First-principles data

r2SCAN gives an O atom (bonded to 1 In, 1 Ga and 1 Zn; 2.72 Å from the defect) at an O vacancy (charge 0; the missing O was bonded to 2 In, 1 Ga and 1 Zn; nearest metals Zn at 1.8 Å, Ga at 1.9 Å, In at 2.6 Å, In at 2.6 Å and Ga at 3.3 Å) in amorphous InGaZnO4 of low density (4.75 g/cm³) (remark: not checked against measurements; a learned potential made the glass; with the core hole its sign may differ) an initial-state O 1s binding-energy shift (relative to its element's mean in the defect-free film) of -0.44 eV and an initial-state O 1s binding-energy shift (relative to the same atom without the defect) of 0.14 eV.